Within DFT (r2SCAN), Ti3Ni12Si (P4/mmm) is found to have a Drude plasma frequency of 1.94 eV, a root mean square (RMS) electron velocity on the Fermi surface of 3.84 ×10⁵ m/s, a figure of merit ρ$_{0λ}$ of 52.2 ×10⁻¹⁶ Ω m², a plasma frequency along the direction where it is lowest of 1.20 eV, a maximum plasma energy ħω_p of 2.22 eV and a ρ$_{0λ}$ along the best axis of 39.0 ×10⁻¹⁶ Ω m².
Within DFT (r2SCAN), orthorhombic CaPd$_{5}$In$_{7}$ (Imm2, #44) is found to have a Drude plasma frequency of 3.79 eV, a root mean square (RMS) electron velocity on the Fermi surface of 5.28 ×10⁵ m/s, a figure of merit ρ$_{0λ}$ of 19.3 ×10⁻¹⁶ Ω m², a plasma frequency along the direction where it is lowest of 3.37 eV, a maximum plasma energy ħω_p of 4.30 eV and a ρ$_{0λ}$ along the best axis of 16.6 ×10⁻¹⁶ Ω m².
Within DFT (r2SCAN), tetragonal Sc$_{5}$SbAs$_{4}$ (I4/m, #87) is found to have a Drude plasma frequency of 2.63 eV, a root mean square (RMS) electron velocity on the Fermi surface of 7.03 ×10⁵ m/s, a figure of merit ρ$_{0λ}$ of 50.9 ×10⁻¹⁶ Ω m², a plasma frequency along the direction where it is lowest of 2.60 eV, a maximum plasma energy ħω_p of 2.64 eV and a ρ$_{0λ}$ along the best axis of 50.1 ×10⁻¹⁶ Ω m².
Within DFT (r2SCAN), BaCrS3 (P63/mmc) is found to have a Drude plasma frequency of 1.05 eV, a root mean square (RMS) electron velocity on the Fermi surface of 1.00 ×10⁵ m/s, a figure of merit ρ$_{0λ}$ of 61.5 ×10⁻¹⁶ Ω m², a plasma frequency along the direction where it is lowest of 0.80 eV, a maximum plasma energy ħω_p of 1.16 eV and a ρ$_{0λ}$ along the best axis of 52.0 ×10⁻¹⁶ Ω m².
tetragonal PdCuZnAl (P4mm, #99) was studied in DFT (r2SCAN), where its Drude plasma frequency equals 8.07 eV, its root mean square (RMS) electron velocity on the Fermi surface equals 11.2 ×10⁵ m/s, its figure of merit ρ$_{0λ}$ equals 8.59 ×10⁻¹⁶ Ω m², its plasma frequency along the direction where it is lowest equals 7.88 eV, its maximum plasma energy ħω_p equals 8.16 eV and its ρ$_{0λ}$ along the best axis equals 8.40 ×10⁻¹⁶ Ω m².
Zr6VRh5 (Immm) was studied in DFT (r2SCAN), where its Drude plasma frequency equals 3.19 eV, its root mean square (RMS) electron velocity on the Fermi surface equals 2.92 ×10⁵ m/s, its figure of merit ρ$_{0λ}$ equals 15.6 ×10⁻¹⁶ Ω m², its plasma frequency along the direction where it is lowest equals 2.87 eV, its maximum plasma energy ħω_p equals 3.55 eV and its ρ$_{0λ}$ along the best axis equals 12.6 ×10⁻¹⁶ Ω m².
Within DFT (r2SCAN), orthorhombic Sc$_{5}$VRu$_{6}$ (Cmmm, #65) is found to have a Drude plasma frequency of 5.56 eV, a root mean square (RMS) electron velocity on the Fermi surface of 5.36 ×10⁵ m/s, a figure of merit ρ$_{0λ}$ of 9.42 ×10⁻¹⁶ Ω m², a plasma frequency along the direction where it is lowest of 5.39 eV, a maximum plasma energy ħω_p of 5.85 eV and a ρ$_{0λ}$ along the best axis of 8.86 ×10⁻¹⁶ Ω m².
Within DFT (r2SCAN), Y2Co5B4 (Fmmm) is found to have a Drude plasma frequency of 2.56 eV, a root mean square (RMS) electron velocity on the Fermi surface of 3.17 ×10⁵ m/s, a figure of merit ρ$_{0λ}$ of 25.4 ×10⁻¹⁶ Ω m², a plasma frequency along the direction where it is lowest of 2.19 eV, a maximum plasma energy ħω_p of 3.09 eV and a ρ$_{0λ}$ along the best axis of 19.7 ×10⁻¹⁶ Ω m².
Within DFT (r2SCAN), rhombohedral Zr$_{6}$CON$_{2}$ (R3, #146) is found to have a Drude plasma frequency of 2.71 eV, a root mean square (RMS) electron velocity on the Fermi surface of 3.15 ×10⁵ m/s, a figure of merit ρ$_{0λ}$ of 23.0 ×10⁻¹⁶ Ω m², a plasma frequency along the direction where it is lowest of 2.48 eV, a maximum plasma energy ħω_p of 3.12 eV and a ρ$_{0λ}$ along the best axis of 18.5 ×10⁻¹⁶ Ω m².
orthorhombic Nb$_{12}$RhSn$_{3}$ (Pmmm, #47) was studied in DFT (r2SCAN), where its Drude plasma frequency equals 2.25 eV, its root mean square (RMS) electron velocity on the Fermi surface equals 2.07 ×10⁵ m/s, its figure of merit ρ$_{0λ}$ equals 22.2 ×10⁻¹⁶ Ω m², its plasma frequency along the direction where it is lowest equals 1.89 eV, its maximum plasma energy ħω_p equals 2.44 eV and its ρ$_{0λ}$ along the best axis equals 19.0 ×10⁻¹⁶ Ω m².
Within DFT (r2SCAN), orthorhombic Y$_{2}$Au$_{3}$In$_{5}$ (Cmc2$_{1}$, #36) is found to have a Drude plasma frequency of 3.24 eV, a root mean square (RMS) electron velocity on the Fermi surface of 5.69 ×10⁵ m/s, a figure of merit ρ$_{0λ}$ of 28.2 ×10⁻¹⁶ Ω m², a plasma frequency along the direction where it is lowest of 2.23 eV, a maximum plasma energy ħω_p of 4.38 eV and a ρ$_{0λ}$ along the best axis of 14.8 ×10⁻¹⁶ Ω m².
orthorhombic La$_{2}$AlSe (Cmcm, #63) was studied in r2SCAN+rVV10, where its Drude plasma frequency equals 2.51 eV, its root mean square (RMS) electron velocity on the Fermi surface equals 3.55 ×10⁵ m/s, its figure of merit ρ$_{0λ}$ equals 29.7 ×10⁻¹⁶ Ω m², its plasma frequency along the direction where it is lowest equals 1.83 eV, its maximum plasma energy ħω_p equals 3.27 eV and its ρ$_{0λ}$ along the best axis equals 18.6 ×10⁻¹⁶ Ω m².